First-principles data

* Ge5C (space group P21), +4.5% uniaxial strain along [010]: DFT (PBEsol) (remark: without LO-TO splitting) top optical phonon 522 cm⁻¹
* GeSc3Se2 (space group Immm, orthorhombic), -1.5% [100] uniaxial strain: DFT (r2SCAN) (remark: without LO-TO splitting) top optical phonon 263 cm⁻¹
* AgF3 (space group P6322): MACE-MPA-0 (machine-learned potential) (remark: without LO-TO splitting) top optical phonon 438 cm⁻¹
* MgPbSnTe4Zn (space group P2/m, monoclinic): PET-MAD-S 1.6 (machine-learned potential) (remark: without LO-TO splitting) top optical phonon 189 cm⁻¹